AlV2F9 (P-3m1), cobalt replacing vanadium, 1/6 substitution by BEEF-vdW (remark: doubtful: the moment doesn't fit the electron count, so bands are partly filled on this k-mesh) => M_tot per cell 12.13 μ_B, largest local magnetic moment (spin contribution) 2.754 μ_B
PtS (P42/mmc), Ag substituting for Pt, 1 in 16 by PBEsol (remark: doubtful) => M_tot per cell 0.247 μ_B, largest local magnetic moment (spin contribution) 0.049 μ_B
Ta2O5 (tantalum pentoxide) (Pmmn), chromium replacing tantalum, 25% Cr-doped by mTASK => M_tot per cell 1.002 μ_B, largest local magnetic moment (spin contribution) 1.385 μ_B
Sr2Ba4O5N (C2), closely spaced dopants by PBEsol => M_tot per cell 2 μ_B, largest local magnetic moment (spin contribution) 0.874 μ_B
Ni2SiO4 (nickel orthosilicate) (Fd-3m), gallium replacing nickel, 1/16 substitution by r2SCAN => M_tot per cell 29 μ_B, largest local magnetic moment (spin contribution) 1.654 μ_B
Ag2RuBr6, neutral Ag vacancy in a sheet, 36-atom cell by r2SCAN => M_tot per cell 9 μ_B, largest local magnetic moment (spin contribution) 1.342 μ_B
LuBa2SbO6 (Fm-3m), neutral antimony vacancy, supercell size: 40 atoms by SCAN+rVV10 => M_tot per cell 5 μ_B, largest local magnetic moment (spin contribution) 0.521 μ_B
Zn4Cd4Se7Te (P3m1), antimony replacing selenium (site 7 of 7), 4.76% Sb-doped by PBEsol (remark: doubtful) => M_tot per cell 0.101 μ_B, largest local magnetic moment (spin contribution) 0.019 μ_B